First-principles data

Q: What does RPBE//r2SCAN+rVV10 give for the ligand transfer F* + BCl3 → Cl* + BFCl2, which hands Cl to a top Al atom (originally bonded to 6 F; already with 2 Cl in place of as many F) on 6-fold site of α-AlF3(01-12) (1.92 nm² cell) (remark: r2SCAN+rVV10 missed its lab check on barriers; a higher saddle may lie on the way; the barrier may be largely the molecule's release from another site)?
A: The reverse barrier (from the adsorbed products) is 0.50 eV.

Q: What does r2SCAN on r2SCAN+rVV10 geometries give for a C atom (in C4H10O2Si; bonded to 2 H, O and C; one of 2 alike) of the adsorbed product of the step O-H* + O-Si(OEt)3* → (O)2Si(OEt)2* + EtOH (earlier: Si(OEt)4 binds at O-H and loses OEt as EtOH) on hydroxylated α-Al2O3(0001), with 15.3 bridging OH per nm² (coverage 0.73 per nm²) (remark: the product may have lower forms)?
A: The Bader charge of C (ground state) is 0.50 e, the Bader charge of C (with the core hole, counting its charge) is -0.56 e, the adsorbate's gain of Bader electrons with the core hole (which overstates the charge transfer) is 0.12 and the range of the initial-state C 1s shifts over the like atoms (highest less lowest) is 0.07 eV.

Task: estimate the transition-state theory with Eckart tunneling on r2SCAN-D4//ωB97X-D3(BJ) result for the vapor-phase ligand metathesis of AlH2(CH3) with SiH4 giving AlH3 and SiH3CH3 (remark: not checked against measurements).
Answer: log10 of the rate constant in cm³ molecule⁻¹ s⁻¹ (100 °C, high-pressure limit) -25.0, log10 of the rate constant in cm³ molecule⁻¹ s⁻¹ (200 °C, high-pressure limit) -22.5, log10 of the rate constant in cm³ molecule⁻¹ s⁻¹ (300 °C, high-pressure limit) -20.9 and log10 of the rate constant in cm³ molecule⁻¹ s⁻¹ (400 °C, high-pressure limit) -19.7

Task: estimate the RPBE//r2SCAN+rVV10 result for the etch step (*As)2(*AsH)GaCl → the surface without it + GaCl(g) (GaCl leaving; once the site has reacted with 1 HCl) on clean GaAs(110) surface (1.35 nm² cell) (remark: not checked against measurements; a spin crossing wasn't calculated; it's only for a move to another site; the saddle may be that of another motion).
Answer: overall barrier (largest rise from any state to a later one, desorption included) 2.13 eV